We ran DFT-PBE on ZrTiCo2 (No. 225) and found that its maximum atomic magnetic moment μ_max is 1.03 μB, its J_s is 0.35 T, its magnitude of the spin polarisation of the Fermi-level density of states is 50 % and its energy of the lowest non-ferromagnetic order relative to the ferromagnetic state is 22 meV per magnetic atom. We ran DFT-r2SCAN on Sc6ZnGa (No. 187) and found that its maximum atomic magnetic moment μ_max is 0.33 μB, its J_s is 0.18 T, its magnitude of the spin polarisation of the Fermi-level density of states is 71 % and its energy of the lowest non-ferromagnetic order relative to the ferromagnetic state is 37 meV per magnetic atom. We ran r²SCAN+U on LiFeO3 (No. 70) and found that its maximum atomic magnetic moment μ_max is 2.65 μB, its J_s is 0.00 T and its energy of the lowest non-ferromagnetic order relative to the ferromagnetic state is -70 meV per magnetic atom. When Ce2Co2Zn (Cmce) is calculated with DFT-r2SCAN (remark: the magnetic order is undecided), the maximum atomic magnetic moment μ_max is 0.31 μB, the J_s is 0.10 T, the magnitude of the spin polarisation of the Fermi-level density of states is 54 % and the energy of the lowest non-ferromagnetic order relative to the ferromagnetic state is 1 meV per magnetic atom. When CsCl-type titanium carbide is calculated with DFT-PBE, the maximum atomic magnetic moment μ_max is 0.27 μB, the J_s is 0.23 T, the magnitude of the spin polarisation of the Fermi-level density of states is 1 % and the energy of the lowest non-ferromagnetic order relative to the ferromagnetic state is 5 meV per magnetic atom. We ran r²SCAN+U on MnFeO3 (No. 5) and found that its maximum atomic magnetic moment μ_max is 3.90 μB, its J_s is 0.00 T and its energy of the lowest non-ferromagnetic order relative to the ferromagnetic state is -135.5 meV per magnetic atom. When BaCrSe3 (P63/mmc) is calculated with r²SCAN+rVV10, the maximum atomic magnetic moment μ_max is 2.72 μB, the J_s is 0.00 T, the magnitude of the spin polarisation of the Fermi-level density of states is 0.0 % and the energy of the lowest non-ferromagnetic order relative to the ferromagnetic state is -22 meV per magnetic atom. We ran DFT-r2SCAN on K5Ni2O6 (Cm) and found that its maximum atomic magnetic moment μ_max is 1.82 μB, its J_s is 0.04 T and its energy of the lowest non-ferromagnetic order relative to the ferromagnetic state is -8 meV per magnetic atom. We ran r²SCANh on CuCo3S4 (No. 121) and found that its maximum atomic magnetic moment μ_max is 2.42 μB, its J_s is 0.16 T and its energy of the lowest non-ferromagnetic order relative to the ferromagnetic state is -29 meV per magnetic atom. When Cs5Co2O6(O2) (Immm) is calculated with r²SCAN+U, the maximum atomic magnetic moment μ_max is 2.86 μB, the J_s is 0.00 T and the energy of the lowest non-ferromagnetic order relative to the ferromagnetic state is -119 meV per magnetic atom. We ran DFT-r2SCAN on EuRu2Ge2 (No. 70) and found that its maximum atomic magnetic moment μ_max is 6.80 μB, its J_s is 0.81 T, its magnitude of the spin polarisation of the Fermi-level density of states is 69 % and its energy of the lowest non-ferromagnetic order relative to the ferromagnetic state is 8 meV per magnetic atom. When Ra2NdFeO5 (No. 14) is calculated with r²SCAN+U (remark: 4f moments left out), the maximum atomic magnetic moment μ_max is 3.73 μB, the J_s is 0.00 T and the energy of the lowest non-ferromagnetic order relative to the ferromagnetic state is -3 meV per magnetic atom.